First-principles data

Q: What does HSE give for P on Si's site next to Ti on Hf's site in HfSiO4 (I41/amd) (charge -1, spin 1, about Cs symmetry, nucleus: Ti with 7 O at 2.13 to 2.46 Å, part of the defect and with the most spin) (remark: transition-metal guests' couplings missed their lab check; much of the isotropic part may be the PAW potential's error; the orbital term is left out, and may be large)?
A: The smallest-magnitude principal value of the ⁴⁷Ti hyperfine tensor is 33.5 MHz, the principal titanium-47 hyperfine parameter of intermediate magnitude is 50.0 MHz, the principal value of A(⁴⁷Ti) with the largest magnitude is 51.1 MHz and the core-polarization (CP) term of the ⁴⁷Ti contact hyperfine interaction is 55.2 MHz.

Q: What does HSE give for a C-on-O substitution next to a Ti-on-Hf substitution in HfZrO4 (HZO) (Pc, monoclinic) (polar orthorhombic phase, Hf and Zr in alternate (001) planes, charge +1, spin 1/2, on the O site with 2 Hf and 1 Zr at a mean 2.11 Å, about C1 symmetry, nucleus: Ti with 6 O at 1.96 to 2.33 Å and 1 C at 2.02 Å, part of the defect, 2.02 Å from the atom with the most spin) (remark: transition-metal guests' couplings missed their lab check; this charge is never the stable one; much of the isotropic part may be the PAW potential's error; the orbital term is left out, and may be large)?
A: The smallest-magnitude principal value of the ⁴⁷Ti hyperfine tensor is 0.11 MHz, the principal titanium-47 hyperfine parameter of intermediate magnitude is -0.30 MHz, the principal value of A(⁴⁷Ti) with the largest magnitude is 1.26 MHz and the core-polarization (CP) term of the ⁴⁷Ti contact hyperfine interaction is -3.13 MHz.